Computed values

LaYSc2O6 [Cm], +0.75% uniaxial strain along [100] | DFT-PBEsol | m_e* 1.40 m_0
AsNbO4 [Pna21], +1.6% uniaxial strain along [001] | DFT-PBE | m_e* 2.64 m_0
ordered Ga0.75Al0.25P [Cm], under biaxial strain of -1.5% in the (001) plane | MS2 | m_e* 0.36 m_0
Pb2BiNbO6 [Pmm2], on the lattice of Ba2BiNbO6 | revTPSS | m_e* 0.46 m_0
ordered Ge0.75Si0.25O2 [Immm], uniaxial strain ε = -3.6% along [100] | DFT (LDA) | m_e* 0.34 m_0
manganese dioxide [P42nm], P = 12 GPa | DFT (r2SCAN) | m_e* 1.22 m_0
SnWO5 [I4mm] | DFT (r2SCAN) | m_e* 1.33 m_0
K2NiF4-type dicalcium silicate, (110) in-plane biaxial strain of +2%, no out-of-plane cell relaxation | DFT (r2SCAN) | m_e* 0.64 m_0
ordered Cd0.875Zn0.125Se [P3m1], sheared by +3.6% between the [11-20] and [0001] axes | DFT (r2SCAN) | m_e* 0.10 m_0
LuScTa2O8 [C2] | r2SCAN+rVV10 (remark: doubtful) | m_e* 2.06 m_0
B3PAsSb [P3m1] | DFT (LDA) | m_e* 0.32 m_0
Mo4SSeTe6 [Pm], uniaxial [010] strain of +1.5%, laterally clamped | DFT (r2SCAN) | m_e* 0.64 m_0
SrPbSnTiO6 [I-4] | DFT (LDA) | m_e* 0.62 m_0
MgZnSiGeO6 [R3], under biaxial strain of +3% in the (0001) plane | DFT-PBE | m_e* 0.30 m_0
Sr3O2Se [P-3m1] | AM05 | m_e* 0.45 m_0
Mg2AlTaO6 [Fm-3m] | DFT-PBE | m_e* 0.31 m_0
Sn3GeSi2N8 [Pm], under biaxial strain of -1.5% in the (001) plane | DFT-PBEsol | m_e* 0.25 m_0
Tl3ClBr2 [P-6m2], under biaxial strain of -2.4% in the (0001) plane | DFT-PBE (remark: doubtful) | m_e* 0.28 m_0
GeZrSi2O8 [I-4] | DFT-PBEsol | m_e* 0.40 m_0
ordered SrSe0.25S0.75 [Pm-3m] | DFT-PBEsol | m_e* 0.39 m_0
Sc2GaAlO6 [R3] | RPBE | m_e* 0.56 m_0
monoclinic tungsten trioxide [P21/c] | DFT-PBE (remark: doubtful) | m_e* 0.35 m_0; vs expt.: electron mass = 0.9 m_e (298 K, approximate value)
ordered Ge0.25Si0.75 [Cm] | DFT-PBEsol (remark: doubtful) | m_e* 0.27 m_0
InGaO3 [Cm], uniaxial strain ε = -1.6% along [001] | DFT-PBE | m_e* 0.19 m_0
KLaTi2O6 [Pmm2] | DFT (LDA) | m_e* 0.58 m_0
Mg3CdGe4O8 [Pm] | DFT-PBE | m_e* 0.72 m_0
Zn2SnSiO6 [R3], +1% biaxial strain in the (0001) plane | optB88-vdW | m_e* 0.24 m_0
Sn3SiO8 [Pmmm], -1% biaxial strain in the (010) plane | DFT-PBE | m_e* 0.21 m_0
ordered GeS0.25Se0.75 [Pmm2] | DFT (LDA) | m_e* 0.24 m_0
MgGaAlO4 [Imma] | DFT-PBEsol | m_e* 0.32 m_0
Sr2OCl2 [Cmmm], at 1.5 GPa | DFT-PBE | m_e* 0.61 m_0
ordered Ga0.25Al0.75P [Cc] | DFT (LDA) (remark: doubtful) | m_e* 0.34 m_0